Relaxed structures from a DFT study of the reaction O-H* + ZnEt2 → O-ZnEt* + C2H6 (first ligand exchange) on TiN(111), with a full layer of O in the places of the next N, and H on one O in three

They can include metastable forms and reference structures, such as a clean host or a free molecule. Learned potentials proposed many of the starting structures, and made any amorphous part.

A slab (C2H8N36O24Ti48Zn), relaxed in r2SCAN+rVV10 with the first 48 atoms held:
119
Lattice="10.3475 0 0 -5.1737 8.9612 0 0 0 27.5" pbc="T T F"
O 1.725 0 6
O 6.898 0 6
O -0.862 1.494 6
O 4.312 1.494 6
O 1.725 2.987 6
O 6.898 2.987 6
O -0.862 4.481 6
O 4.312 4.481 6
O -3.449 5.974 6
O 1.725 5.974 6
O -0.862 7.468 6
O 4.312 7.468 6
Ti 3.449 0 6.95
Ti 8.623 0 6.95
Ti 0.862 1.494 6.95
Ti 6.036 1.494 6.95
Ti -1.725 2.987 6.95
Ti 3.449 2.987 6.95
Ti 0.862 4.481 6.95
Ti 6.036 4.481 6.95
Ti -1.725 5.974 6.95
Ti 3.449 5.974 6.95
Ti -4.312 7.468 6.95
Ti 0.862 7.468 6.95
N 0 0 8.17
N 5.174 0 8.17
N 2.587 1.494 8.17
N 7.761 1.494 8.17
N 0 2.987 8.17
N 5.174 2.987 8.17
N -2.587 4.481 8.17
N 2.587 4.481 8.17
N 0 5.974 8.17
N 5.174 5.974 8.17
N -2.587 7.468 8.17
N 2.587 7.468 8.17
Ti 1.725 0 9.389
Ti 6.898 0 9.389
Ti -0.862 1.494 9.389
Ti 4.312 1.494 9.389
Ti 1.725 2.987 9.389
Ti 6.898 2.987 9.389
Ti -0.862 4.481 9.389
Ti 4.312 4.481 9.389
Ti -3.449 5.974 9.389
Ti 1.725 5.974 9.389
Ti -0.862 7.468 9.389
Ti 4.312 7.468 9.389
N 0.863 1.499 10.613
N 6.035 1.496 10.61
N -1.717 2.989 10.612
N 3.453 2.988 10.616
N 0.862 4.477 10.615
N 6.032 4.478 10.616
N -1.73 5.975 10.614
N 3.449 5.974 10.611
N -4.309 7.466 10.614
N 0.864 7.466 10.608
N -1.731 8.956 10.612
N 3.449 8.958 10.607
Ti 5.162 0.001 11.819
Ti 10.343 0.003 11.832
Ti 2.59 1.493 11.844
Ti 7.764 1.504 11.82
Ti 2.586 4.481 11.844
Ti 7.756 4.473 11.844
Ti -0.004 5.98 11.832
Ti 5.172 5.975 11.845
Ti 2.59 7.463 11.841
Ti 0.004 2.988 11.855
Ti 5.184 2.971 11.85
Ti -2.589 7.465 11.853
N 1.727 8.956 13.033
N -0.856 1.501 13.068
N 4.309 1.506 13.063
N 1.711 2.983 13.074
N 6.887 2.993 13.063
N -0.862 4.459 13.074
N 4.306 4.487 13.083
N -3.44 5.982 13.074
N 1.737 5.973 13.058
N -0.875 7.466 13.067
N 4.303 7.454 13.059
N -3.433 8.948 13.074
Ti 8.672 0.01 14.22
Ti 6.062 1.445 14.193
Ti 0.823 7.429 14.22
Ti 3.521 0.063 14.261
Ti 0.913 1.418 14.256
Ti 3.369 2.999 14.257
Ti 8.531 2.953 14.26
Ti 0.899 4.545 14.252
Ti 6.065 4.554 14.258
Ti -1.688 5.889 14.256
Ti 3.447 5.977 14.321
Ti 5.96 7.466 14.252
O 10.344 0.002 15.263
O 7.732 1.429 15.314
O 2.599 1.487 15.27
O 2.583 4.484 15.272
O 7.757 4.466 15.27
O -0.004 5.976 15.263
O 5.169 5.976 15.272
O 2.541 7.543 15.344
O 0.065 8.952 15.314
O -0.003 2.979 15.384
O 5.175 2.981 15.372
O -2.58 7.465 15.384
H 5.203 2.931 16.336
H 0.007 2.988 16.346
H -2.587 7.464 16.347
Zn 1.843 8.755 16.715
H 4.91 1.642 17.917
H 6.449 2.538 17.921
C 5.867 1.765 18.436
C 6.636 0.443 18.493
H 7.574 0.572 19.039
H 0.887 8.651 19.036
H 5.637 2.156 19.432

A slab (C2H8N36O24Ti48Zn), relaxed in r2SCAN+rVV10 with the first 48 atoms held:
119
Lattice="10.3475 0 0 -5.1737 8.9612 0 0 0 27.5" pbc="T T F"
O 1.725 0 6
O 6.898 0 6
O -0.862 1.494 6
O 4.312 1.494 6
O 1.725 2.987 6
O 6.898 2.987 6
O -0.862 4.481 6
O 4.312 4.481 6
O -3.449 5.974 6
O 1.725 5.974 6
O -0.862 7.468 6
O 4.312 7.468 6
Ti 3.449 0 6.95
Ti 8.623 0 6.95
Ti 0.862 1.494 6.95
Ti 6.036 1.494 6.95
Ti -1.725 2.987 6.95
Ti 3.449 2.987 6.95
Ti 0.862 4.481 6.95
Ti 6.036 4.481 6.95
Ti -1.725 5.974 6.95
Ti 3.449 5.974 6.95
Ti -4.312 7.468 6.95
Ti 0.862 7.468 6.95
N 0 0 8.17
N 5.174 0 8.17
N 2.587 1.494 8.17
N 7.761 1.494 8.17
N 0 2.987 8.17
N 5.174 2.987 8.17
N -2.587 4.481 8.17
N 2.587 4.481 8.17
N 0 5.974 8.17
N 5.174 5.974 8.17
N -2.587 7.468 8.17
N 2.587 7.468 8.17
Ti 1.725 0 9.389
Ti 6.898 0 9.389
Ti -0.862 1.494 9.389
Ti 4.312 1.494 9.389
Ti 1.725 2.987 9.389
Ti 6.898 2.987 9.389
Ti -0.862 4.481 9.389
Ti 4.312 4.481 9.389
Ti -3.449 5.974 9.389
Ti 1.725 5.974 9.389
Ti -0.862 7.468 9.389
Ti 4.312 7.468 9.389
N 0.863 1.499 10.613
N 6.035 1.495 10.61
N -1.717 2.989 10.612
N 3.453 2.988 10.616
N 0.862 4.477 10.615
N 6.032 4.478 10.615
N -1.73 5.974 10.614
N 3.45 5.974 10.611
N -4.309 7.466 10.614
N 0.864 7.466 10.608
N -1.731 8.956 10.611
N 3.449 8.958 10.607
Ti 5.161 0.002 11.818
Ti 10.343 0.004 11.831
Ti 2.591 1.494 11.843
Ti 7.765 1.505 11.819
Ti 5.185 2.971 11.849
Ti 2.586 4.482 11.843
Ti 7.756 4.472 11.845
Ti -0.004 5.979 11.83
Ti 5.173 5.975 11.844
Ti 2.59 7.463 11.839
Ti 0.004 2.987 11.854
Ti -2.59 7.465 11.852
N 1.727 8.957 13.031
N -0.857 1.501 13.068
N 4.308 1.506 13.061
N 1.711 2.983 13.073
N 6.887 2.993 13.064
N -0.862 4.458 13.075
N 4.307 4.488 13.082
N -3.44 5.982 13.074
N 1.737 5.973 13.057
N -0.875 7.466 13.066
N 4.304 7.454 13.058
N -3.434 8.948 13.073
Ti 8.673 0.009 14.221
Ti 6.062 1.445 14.19
Ti 0.825 7.428 14.219
Ti 3.519 0.063 14.258
Ti 0.913 1.419 14.255
Ti 3.369 2.998 14.254
Ti 8.532 2.953 14.261
Ti 0.9 4.545 14.252
Ti 6.065 4.554 14.256
Ti -1.689 5.889 14.258
Ti 3.445 5.98 14.321
Ti 5.961 7.465 14.253
O 10.345 0.002 15.262
O 7.729 1.421 15.319
O 2.599 1.487 15.268
O 2.584 4.484 15.271
O 7.756 4.466 15.269
O -0.004 5.977 15.262
O 5.169 5.975 15.272
O 2.542 7.547 15.34
O 0.061 8.951 15.302
O -0.002 2.979 15.384
O 5.175 2.98 15.381
O -2.578 7.467 15.385
H 0.009 2.988 16.347
H 5.185 2.964 16.344
H -2.577 7.479 16.348
Zn 1.825 8.782 16.709
H 4.364 0.703 17.909
C 6.427 0.266 18.501
H -0.57 8.03 18.504
C 4.911 0.109 18.647
H 6.73 1.298 18.7
H 1.777 8.606 19.232
H 4.563 0.416 19.639
